DFT results

Crystal, Space group, System, Functional, Remark, Overall reaction energy per atom removed [eV]
solid ScF3, Pm-3m, etch reaction ScF3(s) + PEt3(g) → ScF3(PEt3)(g), r2SCAN+rVV10, -, 2.27
"fluorinated monoclinic ZrO2(-111), with 18.0 F per nm²", -, "reaction Zr* + 4 F* + CH4(g) → Zr vacancy + ZrF3(CH3)(g) + HF(g) at a top Zr atom (originally bonded to 6 F; already out on the surface, 6.4 Å from its lattice site), in a rebuilt form of the surface, 1.33 nm² cell", ωB97M-V//r2SCAN+rVV10, "r2SCAN+rVV10 missed its lab check on which materials etch; the surface has many rebuilt forms, and lower ones may exist; the surface is metastable, as it has a lower form", 4.86
β-ZrF4(100) with one added ZrF4 unit, -, "reaction Zr* + 4 F* + 3 SiBr4(g) → ZrFBr3(g) + 3 SiFBr3(g) at the added Zr atom (originally bonded to 6 F), 1.54 nm² cell", r2SCAN+rVV10, this method missed its lab check on which materials etch, 0.92
(110) facet of α-PdCl2, -, "reaction Pd* + 2 Cl* + 2 C2H6(g) → Pd vacancy + Pd(C2H5)2(g) + 2 HCl(g) at a top Pd atom (originally bonded to 4 Cl), surface area of 1.55 nm² per cell", HSE06-D3(BJ)//r2SCAN+rVV10, r2SCAN+rVV10 missed its lab check on which materials etch, 6.88
solid CuCl, F-43m, etch reaction CuCl(s) + 2 NH3(g) → CuCl(NH3)2(g), ωB97M-V//r2SCAN+rVV10, only r2SCAN+rVV10 has a lab check's verdict, 0.29
solid MnCl2, R-3m, etch reaction MnCl2(s) + N2H4(g) → MnCl2(N2H4)(g), rev-vdW-DF2//r2SCAN+rVV10, only r2SCAN+rVV10 has a lab check's verdict, 0.85
MgF2 (110), -, "reaction Mg* + 2 F* + 2 Hacnac(g) → Mg vacancy + Mg(acnac)2(g) + 2 HF(g) (acnac = 4-iminopent-2-en-2-olate) at a top Mg atom (originally bonded to 5 F), surface area of 1.58 nm² per cell", HSE06-D3(BJ)//r2SCAN+rVV10, r2SCAN+rVV10 missed its lab check on which materials etch, 4.94
NiF2 (110), -, "reaction Ni* + 2 F* + NH3(g) → Ni vacancy + NiF2(NH3)(g) at a top Ni atom (originally bonded to 5 F), surface area of 1.20 nm² per cell", RPBE//r2SCAN+rVV10, not checked against measurements, 1.84